| Formula | Space group | Theory | Result |
|---|---|---|---|
| Ti7Sn16SiO32 | I222 | r²SCANh | net magnetic moment μ 0.00 μB per atom |
| ZnCu2SiSe3S | Cm | DFT-r2SCAN | net magnetic moment μ 0.00 μB per atom |
| Hf8C3N4 | C2/m | DFT-r2SCAN | net magnetic moment μ 0.00 μB per atom |
| BaAl2Se4 | Cccm | DFT-HSE06 | computed E_gap 4.04 eV |